Simulation summary

compound & symmetry & method & result \\
\hline
hexagonal Zr2Zn & P6_3/mmc & vdW-DF-cx & volume 19.4 Å³ per atom \\
BaCaZn2Sn2 & P-3m1 & LDA & density of states within about 0.2 eV of the Fermi level 0.216 states/eV per atom \\